DFT results

1. unsupported 5-cation-layer HfO2 (010) slab cleaved from the antipolar Pbca phase, clean slab, indexed to a 10.0 × 5.2 × 5.0 Å bulk cell: r2SCAN on r2SCAN+rVV10 geometries (remark: not checked against measurements; it may have no barrier to the lower form; only metastable) surface energy per unit area (mean of both faces) 1.96 J/m2, relative energy with the bulk monoclinic (P21/c) phase set to zero 658.2 meV per cation, abs(E_vac(top face) − E_vac(bottom face)) 0.00 eV
2. freestanding 12-cation-layer (010) slab cleaved from bulk C2/m β-Ga2O3, clean slab, indexed to a 12.2 × 3.0 × 5.8 Å bulk cell: PBEsol on r2SCAN+rVV10 geometries (remark: not checked against measurements) surface energy per unit area (mean of both faces) 1.36 J/m2, energy relative to the bulk β (C2/m) phase 244.7 meV per cation, abs(E_vac(top face) − E_vac(bottom face)) 0.00 eV